{"compound": "C2HCl5", "space_group": "P2_1/c", "method": "r2SCAN+rVV10", "calculated VBM–CBM gap [eV]": 4.98}
{"compound": "LiBiO3 (lithium bismuth oxide)", "space_group": "Pccn", "method": "r2SCAN", "calculated VBM–CBM gap [eV]": 0.72, "measured": "optical gap = 1.7 eV (diffuse reflectance)"}
{"compound": "MnInAlF6 (manganese indium aluminum fluoride)", "space_group": "P312", "method": "HSE06", "calculated VBM–CBM gap [eV]": 4.84}
{"compound": "AgBiNpS4 (silver bismuth neptunium sulfide)", "space_group": "Imma", "method": "r2SCAN+rVV10", "calculated VBM–CBM gap [eV]": 0.69}
{"compound": "C7H8O3", "space_group": "P-1", "method": "HSE06", "calculated VBM–CBM gap [eV]": 4.16}
{"compound": "Na3SmY2S6", "space_group": "C2/m", "method": "HSE06", "remark": "4f levels left out", "calculated VBM–CBM gap [eV]": 3.21}
{"compound": "Ca3TeO6", "space_group": "R3", "method": "HSE06", "calculated VBM–CBM gap [eV]": 5.26}
{"compound": "Sc2ZrCo5B2 (scandium zirconium cobalt boride)", "space_group": "P4/mbm", "method": "r2SCAN", "calculated VBM–CBM gap [eV]": 0.00}
{"compound": "delafossite CuYO2", "space_group": "R-3m", "method": "HSE06", "calculated VBM–CBM gap [eV]": 3.92, "measured": "CuYO2 (phase not stated): optical gap = 3.5 eV"}
{"compound": "AuO (gold oxide)", "space_group": "P2_1/c", "method": "HSE06", "calculated VBM–CBM gap [eV]": 0.96}
{"compound": "Sc4HfN4 (scandium hafnium nitride)", "space_group": "I4/m", "method": "HSE06", "calculated VBM–CBM gap [eV]": 0.00}
{"compound": "KAuTe (potassium gold telluride)", "space_group": "Pmma", "method": "r2SCAN+rVV10", "calculated VBM–CBM gap [eV]": 0.91}
{"compound": "C2H10Cl2N2O", "space_group": "P2_1/c", "method": "r2SCAN+rVV10", "calculated VBM–CBM gap [eV]": 5.99}
{"compound": "Pd-In-Bi compound Pd2In2Bi", "space_group": "P4/mbm", "method": "r2SCAN", "calculated VBM–CBM gap [eV]": 0.00}
{"compound": "Al5P3S3", "space_group": "Pmm2", "method": "HSE06", "calculated VBM–CBM gap [eV]": 2.51}
{"compound": "Fe-Ni-Ir compound Fe4NiIr", "space_group": "P2_1/m", "method": "r2SCAN", "calculated VBM–CBM gap [eV]": 0.00}